{"formula": "Si0.5Ge0.5(100)-(2×1), with one H on each dimer atom, then modified (added HCl: 3.3 per nm²)", "case": "recoil ejection of GeH2 from the surface, kick along the outward normal to the group GeH2 as a whole, which has 2 Ge-Ge bonds to the surface and whose Ge lies 3.37 Å below the highest atom, 1.22 nm² cell at 0 K", "xc": "DFT-r2SCAN", "mean length of its Ge-Ge bonds to the surface (before the kick) [Å]": 2.41, "mean Ge-H bond length within the group (before the kick) [Å]": 1.54, "Σq_Bader of the group before the kick [e]": 0.02}